Computed values

We ran DFT (PBEsol) on intermetallic WCu (P6$_{3}$/mmc) and found that its cell volume per atom is 15 Å³/atom.
We ran DFT (PBEsol) on Cu4ZnAl (C2/m) (+1.5% biaxial strain in the (100) plane, other dimensions held) (remark: without LO-TO splitting) and found that its highest phonon wavenumber at q = 0 (without LO–TO splitting) is 294 1/cm.
We ran r2SCAN meta-GGA on wolframite-type ScTaO$_{4}$ (uniaxial [010] strain of -1%) and found that its energy relative to the unstrained structure is 0.644 meV/atom and its uniaxial normal stress (compression negative) is -1.769 GPa.
When LuInF4 (C2/c) is calculated with HSE06 hybrid DFT, the softest optical mode frequency at q = 0 (negative if unstable) is 28.46 1/cm.
When cesium rubidium magnesium bromide (CsRb$_{2}$MgBr$_{5}$) (Immm) is calculated with mBEEF, the cell volume per atom is 38 Å³/atom.
When Ba2CaMoO6 (C2/m) is calculated with N12, the computed E$_{g}$ (direct) is 2.279 eV.
When NaCdPTe$_{4}$ (I-4) is calculated with MACE-MPA-0 (machine-learned potential) (remark: without LO-TO splitting), the highest phonon wavenumber at q = 0 (without LO–TO splitting) is 355 1/cm.
When ordered Na$_{0.5}$Rb$_{0.5}$SrCl$_{3}$ (R3) is calculated with r2SCAN meta-GGA, the softest optical mode frequency at q = 0 (negative if unstable) is 53.70 1/cm, the direction-averaged optical dielectric constant is 2.394, the isotropically averaged refractive index n(λ → ∞) is 1.547 and the birefringence Δn (n$_{e}$ − n$_{o}$) is -0.004.
When intermetallic Au$_{2}$CuSn (P4/mmm) is calculated with r2SCAN meta-GGA, the E$_{f}$ is 0.0 eV per atom.
When intermetallic TiPt$_{6}$Pd (P4/mmm) is calculated with DFT (PBEsol), the cell volume per atom is 15 Å³/atom.
We ran r2SCAN meta-GGA on ordered Cd$_{0.25}$Zn$_{0.75}$Te$_{0.5}$S$_{0.5}$ (Amm2) (remark: doubtful) and found that its static ε$_{r}$ is 10.
We ran r2SCAN meta-GGA on HfZr2Co3Zn3In3 (Imm2) (+1% biaxial strain in the (001) plane) and found that its cell volume per atom is 16 Å³/atom.
We ran r2SCAN meta-GGA on ordered Sn$_{2.5}$Ge$_{1.5}$C (R3m) (P = 4 GPa) and found that its computed energy gap is 0.0 eV.
We ran r²SCAN+D3(BJ) on Cu$_{2}$ZnSiSSe$_{3}$ (Cm) ((001) in-plane biaxial strain of +0.8%) and found that its energy relative to the unstrained structure is 0.727 meV/atom and its mean in-plane stress (negative in compression) is 0.728 GPa.
We ran PET-OMAD-S (machine-learned potential) on Mo2W5 (R-3m) (on the lattice of Ta2W5) (remark: without LO-TO splitting) and found that its highest phonon wavenumber at q = 0 (without LO–TO splitting) is 211 1/cm.
When yttrium nickel boride (YNiB$_{2}$) (Amm2) is calculated with PET-OMat-S (machine-learned potential), the cell volume per atom is 14 Å³/atom.